With r2SCAN+D3(BJ), we obtain for C9H8BrNO2 (P-1) (at 8 GPa) (remark: doubtful) a me* of 2.89 m₀.

Calculations on AuS (C2/m) with rev-vdW-DF2 yield a V/N of 21.7 Å3/atom.

With BLYP, we obtain for LiHf2Cl6 (P-31m) (at 2 GPa) a V/N of 21.9 Å3/atom.

With PBEsol, we obtain for CeCu2Si2 (I4/mmm) a density of states within about 0.2 eV of the Fermi energy of 1.310 states/eV per atom.

Calculations on LuBiO₄ (P2₁/c) with HSE06 yield a calculated energy gap of 2.37 eV.

With r2SCAN, we obtain for ordered Sn₀.₂Ge₀.₄Si₀.₄ (Imm2) (+4.5% uniaxial strain along [100]) a lattice parameter a of 4.243 angstrom, a b of 4.054 angstrom, a unit-cell edge length c of 28.42 angstrom, a mass per unit volume of 4.350 g cm⁻³, an average distance from each atom to its closest neighbor of 2.480 angstrom and a min. Si–1NN distance of 2.407 angstrom.

With SevenNet-l3i5+D3(BJ) (machine-learned potential), we obtain for C₁₆H₂₂Br₆F₂N₂Pb (P1̄) a Voigt–Reuss–Hill shear modulus of 4.46 GPa, an isotropic Young's modulus in the Voigt–Reuss–Hill (VRH) scheme of 12.00 GPa and a VRH Poisson's ratio of 0.345.

With PBEsol, we obtain for Ca₂IrAlO₆ (C2/m) a magnetization M of 0.08 μB/atom.

With PBEsol, we obtain for Mg₂Ni₂Si₃ (C2/m) (+2% uniaxial strain along [100], other dimensions held) a density of states within about 0.2 eV of the Fermi energy of 0.302 states/eV per atom, a strain energy per atom of 3.182 meV per atom and an axial stress under uniaxial loading (tensile positive) of 3.676 GPa.

With r2SCAN, we obtain for CoFe₃Ni₄ (P4/mmm) a density of states within about 0.2 eV of the Fermi energy of 0.597 states/eV per atom, a near-EF spin polarization of -59.24 % and a maximum local spin moment of 3.027 Bohr magnetons.

Calculations on Nb3Ga2 (P4/mbm) with r2SCAN+SOC (remark: doubtful: it includes the strain energy of another functional's geometry) yield a ΔEf of -0.45 eV/atom.

Calculations on AgCN (P6mm) with HSE06+D3 yield a me* of 0.44 m₀.

Calculations on MgAt₂ (I4̄2d) with HISS (remark: without LO-TO splitting) yield an ω_max(Γ) of 252 cm^-1.

Calculations on MnFe₂PdNi₂ (Pmmm) with SevenNet-l3i5 (machine-learned potential) (remark: not the ground state) yield a softest optical mode frequency at q = 0 (negative if unstable) of 59.87 cm^-1.

Calculations on C3H3IO2 (Cmce) (at 1 GPa) with PBEsol0 yield a calculated energy gap of 4.16 eV.

Calculations on HfZr2PtSe8 (P1) with r2SCAN+D3(BJ) yield a mass per unit volume of 6.753 g cm⁻³, an average distance from each atom to its closest neighbor of 2.600 angstrom, a lattice parameter a of 7.159 angstrom, a b of 7.241 angstrom and a unit-cell edge length c of 13.23 angstrom.